Simulation summary

a dielectric-dependent hybrid+SOC predicts that the interface of K<sub>0.5</sub>Na<sub>0.5</sub>TaO<sub>3</sub> with La<sub>0.5</sub>Y<sub>0.5</sub>ScO<sub>3</sub> on a (001) SrTiO<sub>3</sub> substrate (remark: this method failed a lab check: barrier for electrons) has an electron barrier from K<sub>0.5</sub>Na<sub>0.5</sub>TaO<sub>3</sub> into La<sub>0.5</sub>Y<sub>0.5</sub>ScO<sub>3</sub> of 2.576 eV.
HSE06+SOC predicts that Zn0.0625Cd0.9375S0.75Se0.25/InP on InP(110) (remark: this method failed a lab check: barrier for electrons) has an electron barrier from Zn<sub>0.0625</sub>Cd<sub>0.9375</sub>S<sub>0.75</sub>Se<sub>0.25</sub> into InP of 0.213 eV.